{"formula": "Cs2ZrI5Br", "sg": "I4mm", "xc": "r2SCAN+rVV10", "volume [Å³/atom]": 42.2}
{"formula": "BiTeSe4", "sg": "P2/m", "xc": "r2SCAN+rVV10", "states at Fermi level with spin-orbit coupling [per eV per atom]": 0.50}
{"formula": "C16H12FeO2Se", "sg": "P-1", "xc": "r2SCAN with spin–orbit coupling", "r2SCAN gap with the coupling [eV]": 1.66}
{"formula": "ScNiAl5", "sg": "P4/mmm", "xc": "DFT (r2SCAN)", "remark": "metallic, and in good metals electrons carry most of the heat", "bulk over shear modulus": 1.38, "longitudinal sound speed [km/s]": 7.69, "transverse sound speed [km/s]": 4.67, "mean sound speed [km/s]": 5.16, "Debye temperature [K]": 609, "minimum lattice thermal conductivity [W/(m K)]": 1.5}
{"formula": "Na2BiPuO6", "sg": "R3", "xc": "DFT (r2SCAN)", "electron effective mass [m_e]": 6.00}
{"formula": "Hf3C2Sb", "sg": "P6_3/mmc", "xc": "DFT (r2SCAN)", "shear modulus [GPa]": 93.1, "Young's modulus [GPa]": 237, "Poisson ratio": 0.27, "density [g/cm³]": 12, "hydrostatic bulk modulus [GPa]": 174, "universal anisotropy index": 0.24}
{"formula": "Ba2InO3I", "sg": "P4/nmm", "xc": "r2SCAN+rVV10", "formation energy [eV/atom]": -2.44}
{"formula": "ordered NaSn0.5Ge0.5O2", "sg": "Pmn2_1", "xc": "DFT (r2SCAN)", "nearest neighbours (Ge–O) [Å]": 1.75, "nearest neighbours (Sn–O) [Å]": 2.06, "nearest neighbours (Na–O) [Å]": 2.36}